Computed values

I41/amd Sn(100) on I4/mmm Sr2TiO4(001) was studied in r2SCAN+rVV10 (remark: this method failed a lab check: work of separation), where its interface separation energy equals 0.635 J/m^2.

Within r2SCAN+rVV10, the NaHoS2(10-14)/KI(100) interface is found to have an interface separation energy of 0.281 J/m^2, a minimum atom–atom distance between film and substrate of 3.21 Å and an interface dipole potential step ΔV of 0.492 eV.

C2/c Nb2O5(100) on C2/m Ca3V2O8(100) was studied in r2SCAN+rVV10, where its interface separation energy equals 1.06 J/m^2, its minimum atom–atom distance between film and substrate equals 1.99 Å and its interface dipole potential step ΔV equals 0.809 eV.

Within r2SCAN+rVV10, the MgAl2O4(110)/AlInP2(112) [zincblende (110)] interface is found to have an interface separation energy of 1.44 J/m^2, a minimum atom–atom distance between film and substrate of 1.80 Å and an interface dipole potential step ΔV of -1.14 eV.